{"compound": "AgRbF2", "space_group": "R-3m, no. 166", "system": "(10-10) face, d_slab = 5.9 Å", "method": "PBEsol", "ionization energy [eV]": 4.99}
{"compound": "NiO2", "space_group": "P63mc, no. 186", "system": "two-dimensional structure, 3-layer slab", "method": "HSE06+D3", "ionization energy [eV]": 9.59}
{"compound": "Ge5Si", "space_group": "C2/m, no. 12", "system": "(110) face, hydrogen-terminated film, 7.6 Å thick", "method": "PBEsol", "ionization energy [eV]": 4.81}
{"compound": "Al4InAs2Sb3", "space_group": "Cm, no. 8", "system": "(010) face, d_slab = 6.4 Å", "method": "HSE06", "ionization energy [eV]": 5.42}
{"compound": "Al3In2Sb5", "space_group": "I-4m2, no. 119", "system": "(100) face, d_slab = 4.5 Å", "method": "MGGAC", "ionization energy [eV]": 5.53}
{"compound": "Pb3SeTe2", "space_group": "Pmmn", "system": "(010) surface, 12.7 Å film", "method": "r²SCAN", "ionization energy [eV]": 4.70}
{"compound": "BaPdTe", "space_group": "I41md", "system": "(110) surface, 11.4 Å film", "method": "BEEF-vdW", "ionization energy [eV]": 3.65}
{"compound": "baddeleyite-type TiO2", "system": "(010) face, d_slab = 9.7 Å", "expt.": "TiO2 (phase not stated): ionisation energy = 7.3 eV", "method": "HSE06", "ionization energy [eV]": 4.95}
{"compound": "PbBa4At4", "system": "(001)-oriented film, ~11 Å thick, indexed on the ordered crystal's axes, outermost At replaced by I", "method": "WC", "ionization energy [eV]": 3.09}
{"compound": "SnHfO4", "space_group": "P2/c, no. 13", "system": "(001) face, d_slab = 10.5 Å", "method": "LDA", "ionization energy [eV]": 7.06}
{"compound": "SnMgCs2Te4", "space_group": "I-42m, no. 121", "system": "(100) face, d_slab = 9.0 Å", "method": "TASK", "ionization energy [eV]": 5.66}
{"compound": "KHBr2", "space_group": "P63/mmc, no. 194", "system": "(11-20) face, d_slab = 5.1 Å", "method": "HSEsol", "ionization energy [eV]": 7.71}
{"compound": "Zn4HgS3Te2", "space_group": "R3m, no. 160", "system": "(11-20) face, d_slab = 8.1 Å", "method": "PBEsol+D3(BJ)", "ionization energy [eV]": 5.47}
{"compound": "NbS2H", "space_group": "R3m, no. 160", "system": "two-dimensional structure, layer count 1", "method": "HSE06+D3", "ionization energy [eV]": 7.20}
{"compound": "BiK2Rb", "space_group": "P-6m2, no. 187", "system": "(11-20) face, d_slab = 9.3 Å", "method": "HISS+SOC", "remark": "doubtful: the k-mesh, or the interpolation on it, may be too coarse", "ionization energy [eV]": 2.84}
{"compound": "Sr2Sb", "space_group": "I4/mmm, no. 139", "system": "(100) face, d_slab = 4.9 Å", "method": "EV93", "ionization energy [eV]": 2.13}